Computed values

compound	space group	functional	result
Tl2Pb2NpO6	C2/m	DFT (r2SCAN)	effective electron mass along c* 0.94 m0; electron effective mass along the a axis 1.2 m0; effective electron mass in the b direction 1.7 m0
orthorhombic Sc₅Ir₂Sn₄	Pbam	DFT (r2SCAN)	heat of formation -0.81 eV/atom
tetragonal CaMg₁₄Zr	P4/mmm	DFT (r2SCAN)	heat of formation 0.02 eV/atom
LiNb2O4	Pnnm	DFT (r2SCAN)	worst-axis ρ0λ 150 ×10⁻¹⁶ Ω m²; spin polarization of the current -9 %